Calculated properties

formula & case & theory & remark & result \\
\hline
water-phase oxidation of Si-Si in the silicon model cluster Si(SiH3)2(OH)-SiH3 by H2O2 with the H3O⁺ cation & 3 further explicit waters, etchant at 1 mol/L, its parts already together, an alternative to the lowest path found, multistep oxidation & LC-ωPBE-D3(BJ)/SMD//B3LYP-D4 & this method missed its lab check & Gibbs free energy barrier at 25 °C (largest rise from the reactants or any preceding minimum) 139.1 kJ/mol \\
the aqueous oxidation of the Si-Si bond of SiF3-SiH2OH (a cluster model of silicon) by HO2⁻ & 3 further explicit waters, etchant at 1 mol/L, multistep oxidation & DLPNO-CCSD(T)/CBS//B3LYP-D4 plus ωB97M-V/SMD solvation & this method missed its lab check & maximum Gibbs energy rise from the reactants or any on- or off-path minimum to a later transition state at 25 °C 66.1 kJ/mol; per-bond log10 TST rate (rate in s⁻¹) for 1 M etchant at T = 25 °C 1.2 \\
the aqueous cleavage of the Si-O bond of Si(OH)2F-OSiH3 (a cluster model of SiO2) by H3PO4 & 1 further explicit water, etchant at 1 mol/L, associative path & ωB97M-V/SMD//B3LYP-D4 & this method missed its lab check & Gibbs free energy barrier at 25 °C (largest rise from the reactants or any preceding minimum) 57.5 kJ/mol; per-bond log10 TST rate (rate in s⁻¹) for 1 M etchant at T = 25 °C 2.7; common logarithm of the per-bond second-order rate constant k_2 in L mol⁻¹ s⁻¹ (Eyring theory, 25 °C, infinite dilution) 2.7 \\
aqueous cleavage of the Si-O bond of Si(OH)3-OPO(OH)2 (a cluster model of phosphosilicate glass) by HF with HCl & 3 further explicit waters, etchant at 1 mol/L, its parts already together, associative path & ωB97M-V/C-PCM//B3LYP-D4 & this method missed its lab check & Gibbs free energy barrier at 25 °C (largest rise from the reactants or any preceding minimum) 50.1 kJ/mol; log10 of the Eyring rate constant per bond (s⁻¹) at 25 °C and 1 M preassociated etchant 4.0 \\
Si–C bond breaking by F⁻ in aqueous solution for SiF3–C2H5, a cluster model of an unexposed or plasma-treated low-k dielectric film & 3 further explicit waters, etchant at 1 mol/L, an alternative to the lowest path found, associative path & LC-ωPBE-D3(BJ)/SMD//B3LYP-D4 & this method missed its lab check & Gibbs free energy barrier at 25 °C (largest rise from the reactants or any preceding minimum) 141.6 kJ/mol \\
bond-breaking attack by aqueous HF, with H3O⁺ present, on the Hf–O bond of the Hf-silicate model cluster HfF3–OSi(OH)3 & 3 further explicit waters, etchant at 1 mol/L, its parts already together, an alternative to the lowest path found, a path on which the metal first binds the new group & LC-ωPBE-D3(BJ)/SMD//B3LYP-D4 & this method missed its lab check; the metal has fewer neighbors than in many solids, so may react far more easily than its film; the metal may hold too few waters; ωB97M-V's barriers on metals are below measured ones; forms with a further bridge, which can be much lower, were left out & Gibbs free energy barrier at 25 °C (largest rise from the reactants or any preceding minimum) 43.2 kJ/mol \\
the aqueous cleavage of the Si-N bond of Si(OH)F2-NHSiH3 (a cluster model of silicon nitride) by HF with HCl & 3 further explicit waters, etchant at 1 mol/L, its parts already together, an alternative to the lowest path found, associative path & ωB97M-V/C-PCM//B3LYP-D4 & this method missed its lab check; rough, as a constrained structure stands in for a saddle; ωB97M-V's Si-N barriers are far below those from measured etch rates & Gibbs free energy barrier at 25 °C (largest rise from the reactants or any preceding minimum) 46.9 kJ/mol \\
oxidation of Si(SiH3)F2-H at its Si-H bond by H2O2 with added HCl in aqueous solution (cluster model of Si) & 3 further explicit waters, etchant at 1 mol/L, its parts already together, multistep oxidation & PBE0-D3(BJ)/SMD//B3LYP-D4 & this method missed its lab check & Gibbs free energy barrier at 25 °C (largest rise from the reactants or any preceding minimum) 89.1 kJ/mol; log10 of the Eyring rate constant per bond (s⁻¹) at 25 °C and 1 M preassociated etchant -2.8 \\
aqueous YF2(H2O)-OY(OH)2(H2O) + HCl reaction (Y–O cleavage, Y2O3 cluster model) & 3 further explicit waters, etchant at 1 mol/L, its parts already together, a path on which the metal first binds the new group & PBE0-D3(BJ)/SMD//B3LYP-D4 & this method missed its lab check; the metal has fewer neighbors than in many solids, so may react far more easily than its film; the metal may hold too few waters; ωB97M-V's barriers on metals are below measured ones; forms with a further bridge, which can be much lower, were left out & Gibbs free energy barrier at 25 °C (largest rise from the reactants or any preceding minimum) 33.0 kJ/mol; log10 of the Eyring rate constant per bond (s⁻¹) at 25 °C and 1 M preassociated etchant 7.0 \\
OH⁻-induced splitting of the Si–Si linkage in SiH(SiH3)(OH)-SiH3 (a molecular model of silicon) in water with N(CH3)4⁺ present & 3 further explicit waters, etchant at 1 mol/L, its parts already together, associative path & r2SCAN-D4/SMD//B3LYP-D4 & this method missed its lab check & Gibbs free energy barrier at 25 °C (largest rise from the reactants or any preceding minimum) 55.4 kJ/mol; log10 of the Eyring rate constant per bond (s⁻¹) at 25 °C and 1 M preassociated etchant 3.1 \\
aqueous cleavage of the Si-O bond of Si(OSiH3)2(SiH3)-OSiH3 (a cluster model of silicon's native oxide) by H3PO4 & 3 further explicit waters, etchant at 1 mol/L, associative path & ωB97M-V/C-PCM//B3LYP-D4 & this method missed its lab check & Gibbs free energy barrier at 25 °C (largest rise from the reactants or any preceding minimum) 84.4 kJ/mol; per-bond log10 TST rate (rate in s⁻¹) for 1 M etchant at T = 25 °C -2.0 \\
GeH2(OH)-SnH3 + H2O2 reaction in water (Ge–Sn bond oxidation, cluster model of GeSn) & 3 further explicit waters, etchant at 1 mol/L, an alternative to the lowest path found, one-step oxidation & r2SCAN-D4/SMD//B3LYP-D4 & this method missed its lab check & Gibbs free energy barrier at 25 °C (largest rise from the reactants or any preceding minimum) 107.4 kJ/mol \\